Simulation summary

- Te<sub>3</sub>Br in #2: r²SCAN+SOC hole-band spin splitting 0.00 meV, valence-band spin-splitting coefficient α 0.00 eV Å, conduction band spin-splitting energy 0.00 meV, coefficient α of the linear-in-k spin splitting in the conduction band 0.00 eV Å
- RbCdN<sub>3</sub>O<sub>6</sub> in #146: r²SCAN shifted to the HSE06 gap direct absorption onset at α = 1 μm⁻¹ 4.23 eV, calculated onset energy in excess of the band gap E<sub>g</sub> 0.04 eV, direct absorption onset at α = 10 μm⁻¹ 5.10 eV, direct contribution to the absorption coefficient at 589 nm 0.00 per μm, photovoltaic efficiency limit of a 0.5 μm film from direct optical transitions 0.0 %
- ZnIr<sub>3</sub>Sc<sub>2</sub> in #164: r²SCAN Fermi-level density of states g(E<sub>F</sub>) in the presence of SOC 0.28 per eV per atom, cohesive energy including spin-orbit coupling 5.60 eV atom⁻¹
- ScAsO<sub>4</sub>·H<sub>2</sub>O in #2: r²SCAN average volume of scandium atoms by Bader partitioning 8.5 Å³, average volume of hydrogen atoms by Bader partitioning 1.7 Å³, average volume of arsenic atoms by Bader partitioning 7.6 Å³, average volume of oxygen atoms by Bader partitioning 16.2 Å³
- PdIrCa<sub>2</sub>P<sub>2</sub> in #26: r²SCAN Ca 3d PDOS at E<sub>F</sub> (states/eV/Ca atom) 0.28, Ir 5d PDOS at E<sub>F</sub> (states/eV/Ir atom) 1.17, Pd 4d PDOS at E<sub>F</sub> (states/eV/Pd atom) 0.26, P 3p PDOS at E<sub>F</sub> (states/eV/P atom) 0.66
- AuAgSe in #9: r²SCAN+rVV10 distance to the convex hull 78 meV/atom, cohesive energy 3.26 eV atom⁻¹, density 8.59 g/cm³, formation energy per atom including spin-orbit coupling -0.019 eV atom⁻¹
- Zn<sub>2</sub>Zr<sub>3</sub>Hf in #123: r²SCAN volume-normalized absorption cross section of a small nanosphere in water (400–700 nm) 16 μm²/μm³, volume-normalized absorption cross section of a small nanosphere in water (700–1350 nm) 4.5 μm²/μm³
- tetragonal Al3PdCe: r²SCAN Ce 5d PDOS at E<sub>F</sub> (states/eV/Ce atom) 0.81, Ce 4f PDOS at E<sub>F</sub> (states/eV/Ce atom) 1.49, Pd 4d PDOS at E<sub>F</sub> (states/eV/Pd atom) 0.16, Al 3p PDOS at E<sub>F</sub> (states/eV/Al atom) 0.31
- In<sub>2</sub>Pd<sub>3</sub>Y in #164: r²SCAN volume-normalized absorption cross section of a small nanosphere in water (400–700 nm) 26 μm²/μm³, volume-normalized absorption cross section of a small nanosphere in water (700–1350 nm) 4.9 μm²/μm³
- K3VS4 in Pnma: r²SCAN+rVV10 heat of formation -1.39 eV atom⁻¹
- NiGe<sub>4</sub> in #139: r²SCAN shortest Ni–Ge bond length 2.46 angstrom
- InCuBa<sub>4</sub>S<sub>6</sub> in #14: r²SCAN+rVV10 elastic stiffness C46 2.0 GPa